DFT results

r2SCAN+D3 run on antifluorite Mg2Si finished: ΔHf = -0.21 eV atom⁻¹ [measured: formation enthalpy = -63.59 kJ/mol (cubic)]
r2SCAN run on CrOCl [Pmmn] finished: ΔHf = -2.01 eV atom⁻¹ [measured: formation enthalpy = -139 kcal/mol]